an isolated pair of neutral He and Pt atoms, lowest electronic state found, relative to the separate atoms by scalar-relativistic ωB97M-V (remark: not checked against measurements; lacks spin-orbit coupling, which matters here) -> two-body interaction energy at 0.6 Å separation 141.1 eV, two-body interaction energy at 0.7 Å separation 80.61 eV, two-body interaction energy at 0.8 Å separation 47.01 eV, two-body interaction energy at 0.9 Å separation 27.50 eV, two-body interaction energy at 1 Å separation 15.94 eV, two-body interaction energy at 1.1 Å separation 9.099 eV